Calculated properties

1. Al(N(CH3)2) adsorbed on Al-terminated γ-TiAl(110): optB88-vdW//rev-vdW-DF2 (remark: the same calculation in rev-vdW-DF2 missed its lab check) formation energy (against Al(s), CH4(g), NH3(g) and H2(g)) 0.59 eV
2. interstitial H near the a-SiO₂/a-InGaZnO₄ interface in structure model 2, amorphous InGaZnO₄ layer, 5.1 Å away from interface 2, bonded to 1 oxygen when the charge is +1 and to 1 gallium when it is -1, Fermi level at the top of the valence band of amorphous InGaZnO₄, with respect to H₂ molecules: r2SCAN (remark: one site in one model; not checked against measurements) formation energy (charge +1) -2.60 eV, formation energy (charge -1) 3.15 eV
3. cyclo[CH(SiI₂)CHCHCHCH] on Si-terminated PtSi(011) (axes b < a < c): RPBE//rev-vdW-DF2 (remark: the same calculation in rev-vdW-DF2 missed its lab check) formation energy (against HI(g), SiH4(g), CH4(g) and H2(g)) 4.62 eV
4. CHCN adspecies on the Al termination of RuAl(100): RPBE//rev-vdW-DF2 (remark: the same calculation in rev-vdW-DF2 missed its lab check) formation energy (against CH4(g), NH3(g) and H2(g)) 3.39 eV